r²SCAN with HSE06 band edges run on Hf3O3N2 (space group Cm), N on O's site, site 2a at 0.11 0 0.18, in the growth that favours it most (remark: further charges may be stable) finished: formation energy at the VBM for charge state 0 = 1.79 eV, formation energy at the VBM for charge state -1 = 2.27 eV
r²SCAN+rVV10 with HSE06 band edges run on Rb2(OH)Br (space group P21/m), F on O's site, in the growth that favours it most finished: formation energy at the VBM for charge state +1 = -0.83 eV